With PBEsol, we obtain for WPt4 [I4/m] a D_calc of 21.35 g/cm^3, an average nearest-neighbour interatomic distance of 2.729 angstrom, a unit-cell parameter a of 6.212 angstrom, a c of 3.887 angstrom and a mean bond length between the Pt site and its 12 nearest neighbours of 2.772 angstrom. With PBEsol, we obtain for NaAgIn2Se4 [Aem2] a D_calc of 4.851 g/cm^3, an average nearest-neighbour interatomic distance of 2.587 angstrom, a unit-cell parameter a of 8.873 angstrom, a b-axis length of 8.613 angstrom and a c of 12.12 angstrom. With HSE06+D3, we obtain for bismuth selenochloride (BiSeCl) [P2_1/m] a D_calc of 5.830 g/cm^3, an average nearest-neighbour interatomic distance of 2.842 angstrom, a unit-cell parameter a of 6.220 angstrom, a b-axis length of 4.107 angstrom, a c of 7.212 angstrom and a conventional unit cell angle β of 90.87 °. With HSE06, we obtain for Pb4SSe2Te [R3m] (ordering with R3m symmetry, 10% of pairs unlike) a D_calc of 7.969 g/cm^3, an average nearest-neighbour interatomic distance of 3.083 angstrom, a unit-cell parameter a of 4.387 angstrom and a c of 86.00 angstrom.